DFT results

Q: What does DFT (r2SCAN) give for an O atom (bonded to 3 In and 1 Zn; 3.22 Å from the defect) at interstitial H (charge -1; as H on metal; nearest metals Zn at 1.7 Å, In at 1.8 Å, Ga at 2.5 Å, Zn at 3.3 Å and Zn at 3.3 Å) in amorphous InGaZnO4 (cooled at 270 K/ps) (remark: not checked against measurements; a learned potential made the glass; usually not the lowest form at this charge; without the cell's charged background, about 0.2 eV higher per unit of positive charge; with the core hole its sign may differ)?
A: The initial-state O 1s core-level shift (CLS) from the mean O binding energy in the defect-free film is -0.14 eV and the initial-state chemical shift of the O 1s XPS binding energy from the same atom's defect-free value is 0.17 eV.